Calculated properties

amorphous InGaZnO4 of low density (5.53 g/cm³), In atom (neighbours O at 2.02, 2.03, 2.05, 2.21 and 2.44 Å; nearest metal Ga at 3.14 Å; 4.86 Å from the defect) at an O vacancy (charge +1; the missing O was bonded to 2 In and 2 Ga; nearest metals Ga at 1.9 Å, In at 2.1 Å, Ga at 2.5 Å, In at 2.6 Å and Ga at 3.4 Å)
functional: r2SCAN meta-GGA
remark: not checked against measurements; a learned potential made the glass; this method's Ga and In couplings were 30 to 70% too small in two measured radicals; the isotropic part lacks core polarization; this form is never the stable one in HSE06
isotropic ¹¹⁵In HFCC: 137 MHz
principal ¹¹⁵In hyperfine coupling constant of least magnitude: 134 MHz
intermediate-magnitude principal value of the ¹¹⁵In hyperfine tensor: 134 MHz
¹¹⁵In A-tensor principal value (largest by absolute value): 143 MHz